At the PBE0 level, alpha-GeTe (R3m) (at 0.5 GPa) shows a theoretical band gap of 1.34 eV. In experiments on GeTe (R3m) at ambient pressure, the optical gap is 0.5 eV.
According to sX-LDA, rhombohedral Ga₃InZn₂O₈ (R-3m) has a theoretical band gap of 3.72 eV.
At the WC level, tetragonal NbSi₄C₅ (I-4) shows a theoretical band gap of 0.00 eV.
According to HISS, Lu2TeSeH2 (P-6m2) (1 + 1 superlattice) has a theoretical band gap of 2.55 eV.